Calculated properties

- Fe$_{2}$Al(101) surface (#139), 13.6 Å film: r2SCAN meta-GGA workfunction 3.84 eV
- Ge$_{3}$As$_{2}$P (#12), free-standing 2D crystal, 2 layers: r²SCAN+D3(BJ) energy of cleavage 0.37 J m⁻²
- Hf$_{2}$NbTe$_{6}$ (#12), free-standing 2D crystal, 2 layers: r2SCAN meta-GGA workfunction 4.77 eV
- MnFeNi$_{2}$ (#47): GGA-PBEsol (remark: not the ground state) a-axis length 2.444 Å, unit-cell edge length b 3.550 Å, unit-cell edge length c 4.900 Å, ρ$_{calc}$ 8.914 g/cc, average nearest-neighbour interatomic distance 2.444 Å, minimum nearest-neighbour distance 2.444 Å
- Ta$_{2}$CrC$_{3}$ (#164), Nb substitutional on Cr, 1 in 8: r²SCAN+rVV10 D(E) averaged from about 0.4 eV below to about 0.4 eV above E$_{F}$ 0.274 states/eV per atom, spin polarization near the Fermi level 0.21 %, net spin magnetic moment per cell 16.52 Bohr magnetons, maximum spin magnetic moment on a single atom 2.363 Bohr magnetons
- CsCaI$_{3}$(10$\bar{1}$0) surface (#167), 10.0 Å film: PBEsol+D3 theoretical electronic band gap 3.99 eV
- La$_{2}$AsBi (#166): r²SCAN+SOC (remark: doubtful: the average over energy may be far from the value at the Fermi level itself, and can even change the other way) D(E) averaged from about 0.4 eV below to about 0.4 eV above E$_{F}$ 0.189 states/eV per atom
- Mg4Ag3 (I4/mmm), (100) surface, 6.6 Å film: HISS D(E) averaged from about 0.2 eV below to about 0.2 eV above E$_{F}$ 0.225 states/eV per atom
- HgZnTe$_{2}$(010) surface (#33), 8.9 Å film: HSEsol theoretical electronic band gap 2.04 eV
- Cs$_{4}$ZnAs$_{2}$ (#166), neutral Zn vacancy, 28-atom cell: HSE06 hybrid DFT theoretical maximum bandgap in the neighbourhood of the Fermi energy 0.698 eV, theoretical E$_{LUMO}$ − E$_{HOMO}$ 0.660 eV
- In$_{7}$AlAs$_{8}$ (#160), neutral As vacancy (site 7 of 8), 48-atom cell: r2SCAN meta-GGA (remark: doubtful) net spin magnetic moment per cell 0.986 Bohr magnetons
- V$_{5}$MnRu$_{6}$ (#65): GGA-PBEsol (remark: not the ground state) net magnetization 0.39 μB per atom
- La$_{8}$PtAu$_{2}$ (#12): r2SCAN meta-GGA minimum nearest-neighbour distance 3.009 Å
- Sc3In2AlN6 (P2/m), Si substituting for In, 1 in 4: r²SCAN+SOC substitution energy E$_{sub}$ -0.37 eV
- In6Ga2TeSe7, neutral Ga-on-Se antisite (site 4 of 7) in a sheet, 32-atom cell, from the pure elements: r2SCAN meta-GGA formation energy E$_{f}$ 3.32 eV
- Rb$_{2}$TlBr$_{3}$(010) surface (#71), 10.1 Å film: HSE12 (remark: doubtful: it includes the strain energy of another functional's geometry) specific surface energy 0.09 J m⁻²